Relaxed structures from a DFT study of S on C's site next to interstitial C in SiC (P63mc)

They can include metastable forms and reference structures, such as a clean host or a free molecule. Learned potentials proposed many of the starting structures, and made any amorphous part.

A periodic cell (C200SSi200, charge +1, net moment 1 μB), relaxed in r2SCAN:
401
Lattice="15.3893 0 0 -7.6947 13.3275 0 0 0 20.1545" pbc="T T T"
Si 9.231 0.001 -0.001
Si 4.616 2.664 -0.002
Si 7.694 2.666 0
Si 10.772 2.666 0
Si -3.078 5.33 -0.001
Si -0.001 5.329 -0.001
Si 3.076 5.329 0
Si 6.154 5.328 -0.001
Si 9.234 5.33 -0.001
Si 1.537 7.996 0.001
C 6.152 0.002 1.888
C 9.228 0.001 1.889
C 12.302 -0.001 1.882
C 1.535 2.661 1.888
C 4.615 2.663 1.888
C 7.694 2.665 1.89
C 10.77 2.665 1.89
C 13.847 2.663 1.886
C -0.003 5.328 1.889
C 3.074 5.327 1.888
C 6.152 5.326 1.888
C 9.232 5.329 1.889
C 12.309 5.329 1.889
C -1.543 7.994 1.886
C 1.534 7.995 1.89
C 4.609 7.992 1.885
C 7.688 7.987 1.877
C 10.768 7.993 1.883
C 9.221 10.65 1.869
C -3.083 10.662 1.886
C -0.005 10.663 1.886
C 3.069 10.66 1.886
C 6.142 10.658 1.874
C -4.627 13.323 1.887
C 7.678 13.326 1.87
Si -0.005 1.772 2.512
Si 3.076 1.778 2.513
Si 6.156 1.778 2.518
Si 9.232 1.777 2.519
Si 12.308 1.775 2.516
Si -1.542 4.439 2.517
Si 1.535 4.439 2.517
Si 4.613 4.441 2.517
Si 7.693 4.442 2.519
Si 10.771 4.441 2.519
Si -3.082 7.106 2.514
Si -0.004 7.105 2.516
Si 3.071 7.103 2.518
Si 6.147 7.103 2.51
Si 9.228 7.105 2.512
Si -4.625 9.77 2.5
Si -1.54 9.771 2.507
Si 1.532 9.771 2.517
Si 4.605 9.768 2.51
Si 7.674 9.762 2.491
Si -6.183 12.427 2.482
Si -3.08 12.442 2.51
Si -0.004 12.439 2.517
Si 3.071 12.437 2.513
Si 6.141 12.433 2.503
C -0.005 1.767 4.411
C 3.082 1.777 4.418
C 6.163 1.783 4.417
C 9.235 1.778 4.417
C 12.309 1.773 4.413
C -1.541 4.438 4.414
C 1.535 4.436 4.413
C 4.613 4.441 4.413
C 7.694 4.445 4.417
C 10.771 4.442 4.416
C -3.083 7.108 4.414
C -0.006 7.104 4.413
C 3.067 7.1 4.415
C 6.141 7.101 4.404
C 9.226 7.108 4.412
C 7.653 9.748 4.38
C -4.63 9.771 4.401
C -1.54 9.769 4.403
C 1.526 9.77 4.414
C 4.596 9.764 4.406
C -6.207 12.41 4.36
C -3.081 12.446 4.417
C -0.006 12.441 4.415
C 3.067 12.433 4.407
C 6.129 12.425 4.397
Si 6.162 0.016 5.042
Si 9.235 0 5.034
Si 1.536 2.659 5.033
Si 4.632 2.669 5.043
Si 7.703 2.671 5.044
Si 10.775 2.665 5.038
Si 13.847 2.66 5.035
Si -0.002 5.326 5.033
Si 3.074 5.323 5.04
Si 6.152 5.333 5.032
Si 9.233 5.331 5.037
Si 12.311 5.329 5.035
Si -1.541 7.993 5.029
Si 1.531 7.993 5.036
Si 4.603 7.989 5.031
Si 7.674 7.981 5.023
Si 10.765 7.993 5.029
Si 9.179 10.627 4.966
Si -3.074 10.658 4.993
Si -0.007 10.665 5.035
Si 3.064 10.658 5.031
Si 6.127 10.65 5.02
Si -4.671 13.309 4.951
Si 4.601 13.322 5.03
Si 7.657 13.312 5.016
C -4.99 13.126 6.768
C 6.258 0.029 6.934
C 9.268 -0.001 6.923
C 1.547 2.649 6.92
C 7.722 2.684 6.94
C 10.784 2.669 6.93
C 13.85 2.663 6.927
C 4.694 2.759 6.926
C -3.073 5.333 6.927
C 0.002 5.329 6.924
C 3.076 5.319 6.932
C 9.241 5.339 6.93
C 6.169 5.367 6.92
C -1.54 7.999 6.923
C 1.53 7.994 6.927
C 4.599 7.989 6.923
C 7.664 7.971 6.916
C 10.768 7.995 6.931
C 9.117 10.542 6.864
C 6.117 10.641 6.915
C -3.084 10.666 6.894
C -0.018 10.671 6.931
C 3.06 10.655 6.923
C 4.59 13.32 6.921
C 7.581 13.303 6.908
Si -4.739 11.405 7.248
Si 1.381 0.883 7.538
Si 9.188 8.821 7.539
Si -3.074 8.878 7.543
Si 7.638 11.527 7.534
Si 7.78 0.901 7.568
Si 10.782 0.891 7.559
Si 13.796 0.884 7.555
Si 3.101 3.537 7.573
Si 0.004 3.554 7.554
Si 6.208 3.63 7.565
Si 9.257 3.566 7.563
Si 12.32 3.557 7.558
Si -1.534 6.217 7.554
Si 1.541 6.215 7.558
Si 4.614 6.218 7.559
Si 7.696 6.221 7.556
Si 10.781 6.216 7.558
Si -0.002 8.89 7.555
Si 3.067 8.881 7.555
Si 6.133 8.869 7.551
Si 4.592 11.546 7.55
Si -1.543 11.588 7.561
Si 1.537 11.554 7.556
Si 4.995 1.128 7.734
C 3.504 0.265 7.841
C 1.452 0.938 9.433
C -0.001 3.572 9.449
C 9.206 8.837 9.448
S -4.661 11.48 9.434
C 7.653 11.542 9.447
C 7.771 0.905 9.466
C 10.796 0.896 9.457
C 13.841 0.888 9.452
C 3.104 3.55 9.472
C 6.215 3.628 9.463
C 9.261 3.568 9.458
C 12.323 3.56 9.454
C -1.529 6.215 9.451
C 1.545 6.221 9.456
C 4.622 6.224 9.458
C 7.708 6.224 9.455
C 10.785 6.225 9.454
C -3.053 8.862 9.45
C 0.006 8.89 9.456
C 3.077 8.887 9.454
C 6.146 8.88 9.453
C -1.507 11.584 9.47
C 1.553 11.56 9.455
C 4.602 11.553 9.45
C 4.9 1.086 9.622
Si 3.188 0.316 9.792
Si 9.277 0.009 10.092
Si 12.315 0.003 10.083
Si 15.371 0.009 10.092
Si -1.532 2.668 10.076
Si 1.527 2.695 10.08
Si 7.727 2.689 10.087
Si 10.79 2.672 10.082
Si -3.067 5.33 10.08
Si 0.008 5.335 10.079
Si 3.085 5.336 10.084
Si 9.246 5.337 10.083
Si 6.176 5.367 10.093
Si -1.508 7.968 10.083
Si 1.547 7.995 10.081
Si 4.608 7.995 10.083
Si 7.666 7.965 10.087
Si 10.776 7.985 10.087
Si 0.042 10.666 10.087
Si 3.077 10.661 10.082
Si 6.108 10.654 10.08
Si 6.267 0.043 10.165
Si 4.706 2.788 10.165
Si -2.848 10.541 10.171
Si 8.983 10.504 10.181
C 3.111 0.031 11.857
C 0.002 0 11.966
C 6.206 0 12.021
C 9.254 0.001 11.98
C 12.321 0 11.971
C -1.531 2.668 11.964
C 1.546 2.673 11.964
C 4.639 2.716 12.025
C 7.71 2.676 11.975
C 10.784 2.67 11.97
C -3.07 5.334 11.967
C 0.007 5.334 11.968
C 3.084 5.34 11.975
C 6.164 5.349 11.982
C 9.242 5.338 11.97
C -4.611 7.998 11.967
C -1.529 7.997 11.971
C 1.543 7.999 11.97
C 4.618 8 11.972
C 7.693 8.001 11.975
C -3.057 10.658 11.99
C 0.014 10.664 11.976
C 3.082 10.664 11.971
C 6.151 10.661 11.97
C 9.217 10.651 11.996
Si 0.009 1.783 12.595
Si 3.095 1.785 12.579
Si 6.175 1.795 12.621
Si 9.247 1.782 12.606
Si 12.321 1.779 12.6
Si -1.531 4.444 12.599
Si 1.547 4.447 12.602
Si 10.781 4.445 12.602
Si 4.624 4.474 12.635
Si 7.702 4.452 12.607
Si -3.068 7.105 12.603
Si 0.01 7.105 12.605
Si 3.08 7.112 12.605
Si 6.155 7.115 12.614
Si 9.235 7.108 12.605
Si -4.613 9.763 12.605
Si -1.507 9.765 12.63
Si 1.55 9.772 12.607
Si 4.613 9.774 12.607
Si 7.67 9.766 12.636
Si 0.031 12.437 12.632
Si 3.091 12.441 12.608
Si 6.161 12.44 12.605
Si -6.124 12.474 12.553
Si -3.07 12.474 12.572
C 0.006 1.78 14.488
C 3.086 1.781 14.483
C 6.167 1.785 14.508
C 9.241 1.78 14.499
C 12.318 1.779 14.494
C -1.534 4.445 14.493
C 1.545 4.446 14.496
C 7.699 4.449 14.5
C 10.778 4.446 14.495
C 4.622 4.46 14.518
C -3.073 7.111 14.494
C 0.004 7.109 14.497
C 3.08 7.112 14.499
C 6.158 7.115 14.503
C 9.237 7.113 14.496
C -4.611 9.777 14.489
C -1.529 9.775 14.507
C 1.544 9.774 14.499
C 4.619 9.776 14.498
C 7.693 9.776 14.51
C -6.14 12.447 14.464
C -3.073 12.446 14.476
C 0.016 12.437 14.515
C 3.086 12.44 14.5
C 6.162 12.44 14.495
Si 0.011 0.003 15.105
Si 3.086 0.007 15.107
Si 6.163 0.003 15.117
Si 9.245 0.003 15.128
Si 12.318 0.003 15.119
Si -1.533 2.667 15.116
Si 1.547 2.667 15.112
Si 4.621 2.672 15.119
Si 7.703 2.671 15.126
Si 10.779 2.668 15.12
Si -3.073 5.332 15.118
Si 0.005 5.331 15.12
Si 3.079 5.338 15.129
Si 6.162 5.338 15.131
Si 9.239 5.333 15.121
Si -4.612 7.998 15.118
Si -1.533 7.995 15.125
Si 1.543 7.998 15.124
Si 4.617 8 15.124
Si 7.697 7.997 15.127
Si -6.15 10.673 15.108
Si -3.073 10.672 15.113
Si 0.012 10.663 15.132
Si 3.082 10.664 15.124
Si 6.153 10.666 15.126
C 0.005 0.001 16.995
C 3.081 0.002 16.998
C 6.157 0.001 17.005
C 9.238 0.003 17.012
C 12.314 0.002 17.005
C -1.535 2.667 17.003
C 1.542 2.667 17.001
C 4.618 2.668 17.007
C 7.699 2.669 17.011
C 10.776 2.668 17.007
C -3.075 5.332 17.005
C 0.002 5.332 17.007
C 3.077 5.334 17.013
C 6.16 5.334 17.014
C 9.237 5.333 17.007
C -4.614 7.999 17.003
C -1.537 7.997 17.009
C 1.539 7.997 17.01
C 4.616 7.997 17.009
C 7.696 7.997 17.009
C -6.153 10.666 16.996
C -3.076 10.666 17
C 0.003 10.662 17.014
C 3.078 10.663 17.009
C 6.154 10.663 17.008
Si 1.542 0.89 17.629
Si 4.618 0.89 17.634
Si 7.697 0.891 17.637
Si 10.776 0.892 17.638
Si 13.853 0.89 17.629
Si 0.003 3.554 17.634
Si 3.079 3.555 17.637
Si 6.158 3.555 17.639
Si 9.237 3.556 17.639
Si 12.315 3.555 17.636
Si -1.537 6.219 17.638
Si 1.539 6.22 17.641
Si 4.617 6.22 17.64
Si 7.698 6.219 17.64
Si 10.775 6.22 17.636
Si -3.076 8.888 17.634
Si 0.002 8.885 17.641
Si 3.077 8.886 17.639
Si 6.155 8.885 17.636
Si 9.235 8.887 17.63
Si -4.615 11.555 17.63
Si -1.538 11.553 17.636
Si 1.541 11.553 17.641
Si 4.616 11.553 17.636
Si 7.695 11.553 17.628
C 1.537 0.887 19.525
C 4.614 0.888 19.53
C 7.693 0.889 19.532
C 10.77 0.89 19.531
C 13.847 0.889 19.522
C 0 3.553 19.53
C 3.077 3.553 19.532
C 6.155 3.552 19.532
C 9.234 3.554 19.533
C 12.311 3.554 19.531
C -1.54 6.219 19.532
C 1.537 6.219 19.534
C 4.615 6.218 19.533
C 7.695 6.216 19.531
C 10.773 6.219 19.53
C -3.079 8.886 19.529
C -0.002 8.885 19.534
C 3.075 8.884 19.532
C 6.153 8.882 19.528
C 9.232 8.882 19.522
C 7.691 11.549 19.521
C -4.619 11.55 19.525
C -1.541 11.551 19.531
C 1.537 11.552 19.533
C 4.612 11.551 19.528
Si 3.075 0 20.148
Si 12.308 0.001 20.148
Si 15.382 0.001 20.14
Si 7.692 7.992 20.145
Si 10.771 7.995 20.147
Si -3.081 10.663 20.148
Si 6.15 10.661 20.143
Si 9.229 10.657 20.138
Si 6.154 0.001 20.152
Si 1.537 2.663 20.151
Si 13.849 2.664 20.15
Si -1.541 7.995 20.151
Si 4.613 7.994 20.152
Si -0.002 10.663 20.152
Si 3.074 10.662 20.152
